First-principles data

Within r2SCAN ΔSCF, Sn-site Ti in rutile SnO2 (space group P42/mnm, tetragonal) (charge 0, atom: Sn with 6 O at 2.05 to 2.09 Å, 3.2 Å from the defect) (remark: such values missed their lab check, which had only other elements) is found to have a Sn 3d core-level shift (CLS) referenced to the ideal bulk crystal of 0.03 eV, a Sn 3d initial-state CLS vs. defect-free bulk of 0.07 eV and a final-state term of the Sn 3d CLS (referenced to the defect-free bulk) of -0.04 eV.